Be$_{2}$CuPd (P4/mmm)
functional: isotropic Eliashberg theory in PBEsol
superconducting transition temperature from isotropic Eliashberg theory: 0.1 K

AuSr (Cmcm)
functional: isotropic Eliashberg theory in PBEsol
superconducting transition temperature from isotropic Eliashberg theory: 0.0 K

YIr4Cd (F-43m)
functional: isotropic Eliashberg theory in PBEsol
superconducting transition temperature from isotropic Eliashberg theory: 13.7 K

Ag$_{2}$Ba (Imma)
functional: isotropic Eliashberg theory in PBEsol
superconducting transition temperature from isotropic Eliashberg theory: 0.0 K

Sn$_{4}$Rh$_{4}$Ca$_{3}$ (I$\bar{4}$3m)
functional: isotropic Eliashberg theory in PBEsol
superconducting transition temperature from isotropic Eliashberg theory: 0.0 K

AlCdZr$_{3}$ (Cmmm)
functional: isotropic Eliashberg theory in r2SCAN
superconducting transition temperature from isotropic Eliashberg theory: 4.4 K

LaRhP (P63/mmc)
functional: isotropic Eliashberg theory in PBEsol
superconducting transition temperature from isotropic Eliashberg theory: 13.9 K
experimental value: LaRhP (I41md): superconducting temperature = 2.5 K

Sr2GaAlSi2 (Pmm2)
functional: isotropic Eliashberg theory in PBEsol
superconducting transition temperature from isotropic Eliashberg theory: 5.9 K

Ag$_{2}$CaNaTe$_{4}$ (I4mm)
functional: isotropic Eliashberg theory in PBEsol
superconducting transition temperature from isotropic Eliashberg theory: 0.0 K

In$_{2}$Na (Imma)
functional: isotropic Eliashberg theory in PBEsol
superconducting transition temperature from isotropic Eliashberg theory: 2.1 K

Hg$_{3}$Li (P6$_{3}$/mmc)
functional: isotropic Eliashberg theory in PBEsol
superconducting transition temperature from isotropic Eliashberg theory: 1.6 K
experimental value: superconducting temperature = 1.7 K (DO_19)

GaY$_{2}$Li (Fm$\bar{3}$m)
functional: isotropic Eliashberg theory in PBEsol
superconducting transition temperature from isotropic Eliashberg theory: 0.0 K

Rh$_{2}$Mg$_{4}$H$_{11}$ (P4mm)
functional: isotropic Eliashberg theory in PBEsol
superconducting transition temperature from isotropic Eliashberg theory: 9.3 K

CdNa$_{7}$ (Fm$\bar{3}$m)
functional: isotropic Eliashberg theory in PBEsol
superconducting transition temperature from isotropic Eliashberg theory: 0.3 K

ErNb3C4 (R-3m)
functional: isotropic Eliashberg theory in r2SCAN
superconducting transition temperature from isotropic Eliashberg theory: 15.1 K

BeSb2 (P-3m1)
functional: isotropic Eliashberg theory in PBEsol
superconducting transition temperature from isotropic Eliashberg theory: 0.0 K

Tl$_{2}$Pd$_{3}$Ba (P6mm)
functional: isotropic Eliashberg theory in PBEsol
superconducting transition temperature from isotropic Eliashberg theory: 0.0 K

AlSc$_{3}$N (Pm$\bar{3}$m)
functional: isotropic Eliashberg theory in r2SCAN
superconducting transition temperature from isotropic Eliashberg theory: 0.0 K

BeScB (P$\bar{6}$m2)
functional: isotropic Eliashberg theory in PBEsol
superconducting transition temperature from isotropic Eliashberg theory: 8.8 K

AuAc (Cmcm)
functional: isotropic Eliashberg theory in PBEsol
superconducting transition temperature from isotropic Eliashberg theory: 0.0 K

Co2AlSi3 (P-4m2)
functional: isotropic Eliashberg theory in PBEsol
superconducting transition temperature from isotropic Eliashberg theory: 2.6 K

Nb2TcB2 (P4/mbm)
functional: isotropic Eliashberg theory in PBEsol
superconducting transition temperature from isotropic Eliashberg theory: 2.2 K

Al$_{2}$AgLi (P4/mmm)
functional: isotropic Eliashberg theory in PBEsol
superconducting transition temperature from isotropic Eliashberg theory: 0.2 K

Nb$_{2}$CH (P3m1)
functional: isotropic Eliashberg theory in PBEsol
superconducting transition temperature from isotropic Eliashberg theory: 0.0 K